crystal, space group, theory, remark, mixing energy relative to Al₂Si₄O₁₁ and Al₂Sn₄O₁₁ in the P1̄ structure [meV atom⁻¹]
Al₂SnSi₃O₁₁, P1, rVV10, doubtful: the cell and its end members may not have kept one structure, 64.52
Al₂Sn₂Si₂O₁₁, P1̄, r2SCAN+D3(BJ), doubtful: the cell and its end members may not have kept one structure, 147.0